First-principles data

compound; symmetry; measured; functional; remark; result
Tl3Bi2Cl9; P321; -; r2SCAN+rVV10; -; "average Tl Bader charge 0.80 e; average Bi Bader charge 1.73 e; average Cl Bader charge -0.65 e"
TiIrCuGa; F-43m, cubic; -; DFT-r2SCAN; -; volume 14 A^3/atom
Ge(SeO3)2; Pa-3, cubic; -; DFT-r2SCAN; -; "Ge 4s orbital occupancy per atom 0.6; centroid of the occupied Ge 4s PDOS (E_VBM = 0) -8.59 eV; Ge 4p orbital occupancy per atom 1.0; centroid of the occupied Ge 4p PDOS (E_VBM = 0) -5.52 eV; Se 4p orbital occupancy per atom 2.1; centroid of the occupied Se 4p PDOS (E_VBM = 0) -4.59 eV"
Pr2O2S; P-3m1, trigonal; -; DFT-HSE06; 4f levels left out; computed smallest direct band-gap energy Eg,dir 4.52 eV
NaTlS3; Cm, monoclinic; -; r2SCAN+rVV10 shifted to the HSE06 gap; -; "computed blueshift of the absorption onset from the bandgap 0.20 eV; direct absorption edge (α = 10 μm⁻¹) 2.31 eV; direct optical absorption coefficient α at λ = 589 nm 0.00 per μm; ideal solar cell efficiency for a 0.5 μm thick absorber with direct absorption only 17.7 %"
C18H16Cl2N4Pd; P-1, triclinic; -; r2SCAN+rVV10; -; energy spacing of the two uppermost valence bands 0.15 eV
NaErMgCl6; P-31c, trigonal; -; r2SCAN+rVV10; 4f levels left out; computed band gap 5.7 eV
C3H2AgN3O2; P2_1/c, monoclinic; -; r2SCAN+rVV10; -; "Pugh's ratio B/G 3.13; longitudinal acoustic velocity 3.93 km s⁻¹; shear sound velocity 1.86 km s⁻¹; mean sound velocity vm 2.09 km s⁻¹; Debye temperature 280 K; κ_min 0.86 W/(m K)"
Sc12MgAl3; P4/mmm, tetragonal; -; DFT-r2SCAN; -; "Vzz(Mg) -0.34 ×10²¹ V/m²; electric field gradient asymmetry η at the magnesium nucleus 0.00; Mg quadrupolar coupling magnitude 1.62 MHz; highest nuclear quadrupole resonance frequency of magnesium 0.486 MHz"
MgSi; Pnma, orthorhombic; -; DFT-r2SCAN; -; "shear modulus G 35.2 GPa; modulus of elasticity 89.7 GPa; lateral contraction ratio ν 0.27; D_calc 2.31 g/cm³; hydrostatic bulk modulus 65.7 GPa; A^U 0.30"
B2 NaCl; Pm-3m, cubic; "NaCl (Fm-3m): cohesive energy = 640 kJ/mol (enthalpy of atomization); NaCl (halite, Fm-3m): density = 2.17 g/cm³ (from specific gravity)"; DFT-r2SCAN; -; "formation energy relative to the convex hull 160 meV per atom; cohesive energy 3.13 eV atom⁻¹; D_calc 2.34 g/cm³"
Sc4MgHf2; R-3m, rhombohedral; -; DFT-r2SCAN; -; "logarithmic volume derivative of the magnetic moment 0.32; hydrostatic bulk modulus 65.2 GPa"
Li3CoO3; P-1, triclinic; -; r2SCAN+U; -; "electron m* at 23° relative to [101] 5.8 mₑ; electron m* at 23° relative to [110] 18 mₑ"
NaLi2RhH6; P-3m1, trigonal; -; DFT-HSE06; -; computed band gap 3.9 eV
IrPtCuGa; F-43m, cubic; -; DFT-r2SCAN; -; "real part ε1 of the complex permittivity for 633 nm light -2.0; optical dielectric constant (imaginary part, 633 nm) 19"
Cs2NaVSe4; P21/m; -; DFT-HSE06; -; "computed smallest direct band-gap energy Eg,dir 2.16 eV; computed band gap with SOC 2.08 eV"
Sr4AgZn; P4/mmm, tetragonal; -; DFT-r2SCAN; -; (ρλ)_max (worst transport axis) 19.1 ×10⁻¹⁶ Ω m²
Ba2PtSbN; P4/mmm; -; DFT-HSE06; -; computed band gap with SOC 0.00 eV
Y3Au4; R-3, rhombohedral; -; DFT-r2SCAN; -; density of electronic states at εF 0.45 per eV per atom
Sr2TiIrO6; Fm-3m, cubic; -; DFT-r2SCAN; -; "bare conduction-electron plasma energy Ep 2.39 eV; lowest plasmon excitation energy 1.00 eV; transparency window width above the plasmon energy 1.21 eV; opaque-surface solar absorptance α_sol 75 %; visible transmittance T_vis at a film thickness of 10 nm 70 %; average imaginary part of the interband relative permittivity (800–2500 nm) 0.23"
CaBrCl; P21/m; -; r2SCAN+rVV10; -; average electron effective mass 0.91 mₑ
Ce2Mn3Cu9P7; P-6, hexagonal; -; DFT-r2SCAN; -; "⟨V_Bader⟩(Ce) 19.0 Å3; ⟨V_Bader⟩(Mn) 11.3 Å3; ⟨V_Bader⟩(Cu) 11.9 Å3; ⟨V_Bader⟩(P) 18.3 Å3"
HfTiRh4Zn2; P4/mmm, tetragonal; -; DFT-r2SCAN; -; "color coordinate L* 71; redness (a*) 16; CIELAB yellow-blue coordinate b* -7; CIELAB chroma C* 18"
Cs3LaDy2Se6; C2/m, monoclinic; -; r2SCAN+rVV10; -; "shortest Dy–Se bond length 2.89 angstrom; shortest La–Se bond length 3.01 angstrom; shortest Cs–Se bond length 3.52 angstrom"
Mn7SnN2; P4/mmm; -; DFT-r2SCAN; -; "Mn 3d orbital occupancy per atom 5.6; occupied Mn 3d band center relative to the Fermi level -3.28 eV; Sn 5s orbital occupancy per atom 1.6; occupied Sn 5s band center relative to the Fermi level -8.37 eV; Sn 5p orbital occupancy per atom 3.5; occupied Sn 5p band center relative to the Fermi level -3.54 eV"
NpBr4Cl2; P-1, triclinic; -; DFT-HSE06; -; computed band gap 1.8 eV
W3TeO12; P1; -; DFT-r2SCAN; -; "m*h (13° off [110]) 2.1 mₑ; m*h (15° off [1−10]) 2.5 mₑ; hole effective mass mh* at 2° from the (001) normal 33 mₑ"
BaMnF4; I4_1/amd, tetragonal; BaMnF4 (Cmc21): refractive index = 1.505 (at 589 nm, greatest principal value); r2SCAN+U shifted to the HSE06 gap; -; "refractive index in the long-wavelength limit 1.43; ion-clamped dielectric constant 2.06; n(589 nm) 1.44; birefringence Δn at long wavelengths 0.022; 589 nm birefringence 0.024; Abbe number (νd) 74"
CoCrO4; Cmcm, orthorhombic; -; r2SCAN+U shifted to the HSE06 gap; -; "computed blueshift of the absorption onset from the bandgap 0.01 eV; direct absorption edge (α = 10 μm⁻¹) 2.98 eV; direct optical absorption coefficient α at λ = 589 nm 0.00 per μm; ideal solar cell efficiency for a 0.5 μm thick absorber with direct absorption only 10.1 %"
Ca2BN; C2/m, monoclinic; -; r2SCAN+rVV10; -; "color coordinate L* 71; redness (a*) -2; CIELAB yellow-blue coordinate b* 12; CIELAB chroma C* 13"
Au2NbVS4; P-6m2, hexagonal; -; DFT-r2SCAN; -; "V quadrupolar coupling magnitude 4.95 MHz; highest nuclear quadrupole resonance frequency of vanadium 0.973 MHz"
MnIn2GaO6; P1, triclinic; -; r2SCAN+U; -; "second-order elastic constant C24 14.4 GPa; second-order elastic constant C25 -3.4 GPa; second-order elastic constant C26 5.0 GPa; second-order elastic constant C34 2.8 GPa; second-order elastic constant C35 -14.4 GPa; second-order elastic constant C36 2.6 GPa"